First-principles data

Calculations on substitutional Zr on the Ti site (site 2 of 2) in orthorhombic Ti3NbGe8 (space group C222) (substituted fraction x = 1/6) with r2SCAN+SOC (remark: doubtful: it includes the strain energy of another functional's geometry) yield a substitution energy of -0.30 eV. With r2SCAN+SOC, we obtain for substitutional Li on the Pd site in orthorhombic Pd2B (space group Pnnm) (substituted fraction x = 1/16) (remark: doubtful: it includes the strain energy of another functional's geometry) a substitution energy of 0.43 eV. With DFT-r2SCAN, we obtain for In substituting for Pb in Zr5Pb3Sb (space group P63/mcm) (1 in 12) a substitution energy of 0.03 eV. With r2SCAN+D4, we obtain for substitutional Ag on the Zn site in trigonal CaZnO2 (space group P3121) (substituted fraction x = 1/9) a substitution energy of 3.65 eV. With DFT-PBEsol, we obtain for substitutional N on the O site (next to 1 Bi and 2 Ga) in orthorhombic GaBiO4 (space group Cmmm) (substituted fraction x = 1/16) a substitution energy of 4.29 eV. Calculations on substitutional Ge on the Sn site (site 1 of 2) in orthorhombic MgSnO2 (space group Pmm2) (substituted fraction x = 1/6) with rVV10 (remark: doubtful: this method may have relaxed the cell to another structure than the given one) yield a substitution energy of 0.47 eV. With r2SCAN+D3(BJ)-ATM, we obtain for Sb substituting for As (site 2 of 2) in orpiment (As2S3) (space group P21/c) (1 in 16) (remark: doubtful: it includes the strain energy of another functional's geometry) a substitution energy of -0.23 eV. With DFT-PBEsol, we obtain for substitutional Ag on the Cu site in monoclinic Hf6PdCu (space group C2/m) (substituted fraction x = 1/4) a substitution energy of 0.17 eV. With BLYP, we obtain for substitutional Hf on the Y site (site 3 of 3) in monoclinic Y5ScN6 (space group C2/m) (substituted fraction x = 1/15) (remark: doubtful: it includes the strain energy of another functional's geometry) a substitution energy of -0.54 eV. Calculations on Se substituting for Te in Ca4BiTe2Br (space group I4/mmm) (1 in 10) with DFT-r2SCAN yield a substitution energy of -0.62 eV. Calculations on substitutional Zr on the Ti site in rhombohedral SnB2TiO6 (space group R-3) (substituted fraction x = 1/4) with r2SCAN+rVV10 (remark: doubtful: the cell isn't fully relaxed) yield a substitution energy of -1.13 eV. With DFT-HSE06, we obtain for S substituting for P in Mg2Si2PAs3 (space group C2) (1 in 4) (remark: doubtful: it includes the strain energy of another functional's geometry) a substitution energy of 0.63 eV. Calculations on substitutional P on the O site in spinel GeCu2O4 (substituted fraction x = 1/16) with SevenNet-0 (machine-learned potential) yield a substitution energy of 2.59 eV. Calculations on Br substituting for S (site 2 of 4) in Nb2MoVS8 (space group P-6m2) (1 in 24) with rVV10 yield a substitution energy of 0.78 eV. Calculations on substitutional Hf on the Bi site in rhombohedral BiRhF6 (space group R-3) (substituted fraction x = 1/4) with MS-B86bl (remark: doubtful: it includes the strain energy of another functional's geometry) yield a substitution energy of -5.84 eV. Calculations on substitutional B on the Al site in hexagonal silver aluminum oxide (AgAlO2) (space group P63/mmc) (substituted fraction x = 1/8) with DFT-HSE06 yield a substitution energy of 4.10 eV. Calculations on substitutional Sc on the Pb site in triclinic NaAuPbTe2 (space group P-1) (substituted fraction x = 1/6) with DFT-r2SCAN yield a substitution energy of -1.21 eV. With DFT-HSE06, we obtain for Ge substituting for As in CaCuAs (space group P63/mmc) (1 in 8) (remark: doubtful) a substitution energy of 1.50 eV. Calculations on substitutional K on the Rb site in monoclinic RbBeCl3 (space group C2/m) (substituted fraction x = 1/6) with MS-PBEl (remark: doubtful: it includes the strain energy of another functional's geometry) yield a substitution energy of 0.13 eV. With DFT (LDA), we obtain for Te substituting for As (next to 1 Al and 3 Ga) in Ga3Al2As3Sb2 (space group Cm) (1 in 9) (remark: doubtful: it includes the strain energy of another functional's geometry) a substitution energy of 0.90 eV. With MS-PBEl, we obtain for substitutional In on the Hg site in orthorhombic Cu2HgSiSe2Te2 (space group Fmm2) (substituted fraction x = 1/4) (remark: doubtful: it includes the strain energy of another functional's geometry) a substitution energy of 0.15 eV. With DFT-HSE06, we obtain for substitutional S on the O site in tetragonal Ca4Bi2O (space group I4/mmm) (substituted fraction x = 1/5) (remark: doubtful: it includes the strain energy of another functional's geometry) a substitution energy of 1.98 eV. With DFT (LDA), we obtain for substitutional Se on the N site in pyrite-type GeN2 (space group Pa-3) (substituted fraction x = 1/16) a substitution energy of 6.20 eV. Calculations on substitutional Sb on the Ge site (next to 2 Ge and 2 Sn) in tetragonal ordered Sn0.5Ge0.5 (space group P-4m2) (substituted fraction x = 1/16) with DFT-PBEsol yield a substitution energy of 0.19 eV. With PET-OMAD-S (machine-learned potential), we obtain for substitutional B on the C site in hexagonal TiTaAlC (space group P-6m2) (substituted fraction x = 1/8) a substitution energy of 1.05 eV. With SevenNet-0 (machine-learned potential), we obtain for substitutional Cu on the Cr site in trigonal CrRhAs (space group P31m) (substituted fraction x = 1/9) (remark: not the ground state) a substitution energy of 0.17 eV. Calculations on N substituting for S (site 2 of 2) in TaW3S2Se6 (space group P3m1) (1 in 6) with DFT (LDA) (remark: doubtful: it includes the strain energy of another functional's geometry) yield a substitution energy of 1.36 eV. With DFT-r2SCAN, we obtain for substitutional In on the Si site in cubic Mo6GaSi (space group Pm-3) (substituted fraction x = 1/4) a substitution energy of 1.98 eV. Calculations on substitutional Al on the Sn site (site 2 of 3) in orthorhombic ordered Sn0.6Ge0.4 (space group F222) (substituted fraction x = 1/18) with r2SCAN+SOC (remark: doubtful: it includes the strain energy of another functional's geometry) yield a substitution energy of 0.04 eV. With DFT-r2SCAN, we obtain for W substituting for Mo in MoNi5 (space group F-43m) (1 in 4) a substitution energy of -0.10 eV. Calculations on substitutional Cu on the Co site in tetragonal Co2ZnGe (space group P4/mmm) (substituted fraction x = 1/16) with MACE-MPA-0 (machine-learned potential) yield a substitution energy of 0.51 eV. With DFT-r2SCAN, we obtain for substitutional As on the Co site (site 2 of 2) in C14 TaCo2 (space group P63/mmc) (substituted fraction x = 1/24) a substitution energy of -0.59 eV.